{"formula": "boron carbide", "sg": "Cm", "case": "point defect Ge_C, on the 2a site with 6 B neighbours at a mean 1.74 Å", "xc": "HSE06", "nearest-neighbour Ge–B distance, charge state 0 [Å]": 1.84, "displacement of Ge from the lattice site in charge state 0 [Å]": 0.22}